Computed values

Q: What does DD-r2SCAN give for the (La_{Zr} + N_{O}) complex in ordered Hf₀.₅Zr₀.₅O₂ in Pc (ordered phase of the alloy, minimum-energy defect configuration at each q) (remark: not checked against measurements)?
A: The relaxation volume for q = +1, E_F at the VBM is 17.3 Å3 and the charge-state +1 relaxation volume, Fermi level pinned to the conduction band edge is 19.5 Å3.